With PET-OMat-S (machine-learned potential), we obtain for InSiCN in P3m1 a minimum optical phonon frequency ω_min at the Γ point (imaginary modes negative) of 166.8 1/cm.